Compound; System; Method; Remark; Result
the aqueous cleavage of the Ge-O bond of Ge(GeH3)(OH)2-OGeH3 (a cluster model of germanium's native oxide) by H2O2 (keeping its O-O bond); 3 further explicit waters, etchant at 1 mol/L, associative path; PBE0-D3(BJ)/SMD//B3LYP-D4; "this method missed its lab check; the change with temperature is unreliable"; log10 of the Eyring rate constant per bond (s⁻¹) at 80 °C and 1 M etchant -0.3
SiMe3(NMe2) adsorbed on bare tetragonal SrTiO3(001), TiO2-ended; coverage 0.83 per nm², reacted: split into SiC4H12N (on O and Ti) and CH3 (on Ti), 1 Si-C bond opened; rev-vdW-DF2//r2SCAN+rVV10; "not checked against measurements; the real surface's reconstruction is left out; other products may be lower"; energy change on reactive adsorption of the gas-phase molecule (negative if exothermic) -1.31 eV
gas-phase ligand exchange NbH3Cp2 + AlH3 → NbH4Cp + AlH2Cp; -; transition-state theory with Eckart tunneling on PBE0-D3(BJ)//ωB97X-D3(BJ); "not checked against measurements; in ωB97M-V at 300 °C it's limited by the products' separation, so only an upper bound"; "common logarithm of the high-pressure limiting rate coefficient in cm³ molecule⁻¹ s⁻¹ at 100 °C -36.9; common logarithm of the high-pressure limiting rate coefficient in cm³ molecule⁻¹ s⁻¹ at 200 °C -30.3; common logarithm of the high-pressure limiting rate coefficient in cm³ molecule⁻¹ s⁻¹ at 300 °C -25.9; common logarithm of the high-pressure limiting rate coefficient in cm³ molecule⁻¹ s⁻¹ at 400 °C -22.9"
Ru(CO)5* dissociation to Ru(CO)4* + CO* on CO-precovered Ru(0001) (3.8 CO nm⁻²); periodic surface cell of 1.59 square nanometres; harmonic transition-state theory on r2SCAN+rVV10//rev-vdW-DF2; "the same calculation in rev-vdW-DF2 missed its lab check on clean surfaces' barriers; a ligand is bound by another atom than usual; it may split as it lands; the saddle is mainly another motion than the bond's breaking; may be too fast, as any rise to the separated fragments isn't counted"; "log10 of the forward rate constant in s⁻¹ at 200 °C 11.8; log10 of the forward rate constant in s⁻¹ at 300 °C 12.0; log10 of the forward rate constant in s⁻¹ at 400 °C 12.2"
vacant O site with 2 neighboring Hf exchanged for 2 Al near the boundary between an amorphous HfO2 film and the underlying amorphous SiO2; depth in a-HfO2 = 1.2 Å, relative to interface 1; HSE06; "one site in one model; a metastable level; a nearby site is lower; a lower state of another sort isn't counted; involves a charge at which the stack's own anions bond to each other; this method missed its lab check"; ε(+2/+1) − E_VBM, a-HfO2 1.45 eV
anion-doped polar o-ZrO2 with 3.12% of the anion sites occupied by N and 1.56% of the O sites vacant as charge compensation; (111) film at 0% biaxial strain, Zr32O61N2 cell, lowest unconstrained path found for polarization reversal in 32 formula units; r2SCAN+rVV10; "not checked against measurements; its saddle is one of uniform reversal"; polarisation switching barrier 30.2 meV per formula unit
AlClF2* on Al-terminated D0₂₃ (tI16) ZrAl3(110); -; rev-vdW-DF2; this method missed its lab check; "Ead (negative = bound) -2.33 eV; formation energy taking Al(s), HCl(g), HF(g) and H2(g) as the reference states -5.81 eV"
a free-standing (011) film of 5 cation layers cut from polar orthorhombic (Pmn21) HfO2; indexed on a 3.4 × 5.1 × 3.8 Å cell, with 1 HF taken up on each face per 43 Å² cell, faces named by its polarization as cut; r2SCAN+rVV10; "not checked against measurements; the film left that phase as it relaxed, and what it became depends on the search"; "mean Bader charge of the cations in cation layer 1 from the face the polarization points toward 2.66 e; mean Bader charge of the cations in cation layer 2 from the face the polarization points toward 2.66 e; mean Bader charge of the cations in cation layer 3 from the face the polarization points toward 2.66 e; mean Bader charge of the cations in cation layer 4 from the face the polarization points toward 2.66 e; mean Bader charge of the cations in cation layer 5 from the face the polarization points toward 2.66 e"